DFT results

trigonal MnTcBr6 (P-31m, trigonal); r²SCAN+U+rVV10; atomic volume 29.2 Å3/atom
monoclinic RbLuF4 (P2_1/m, monoclinic); r²SCAN; atomic volume 14.5 Å3/atom